First-principles data

formula, functional, remark, log₁₀ of the forward rate constant k_f (s⁻¹) at 200 °C, log₁₀ of the forward rate constant k_f (s⁻¹) at 300 °C, log₁₀ of the forward rate constant k_f (s⁻¹) at 400 °C, log10 of the reaction probability per gas-surface collision at 300 °C
splitting of cyclo[CH(SiH3)CHCHCHCH] into cyclo[CH(SiH2)CHCHCHCH] and atomic hydrogen on silicon-terminated tetragonal MoSi2(112) (all species adsorbed), harmonic transition-state theory on r2SCAN+rVV10//rev-vdW-DF2, the same calculation in rev-vdW-DF2 missed its lab check on barriers, -0.4, 1.7, 3.1, -1.5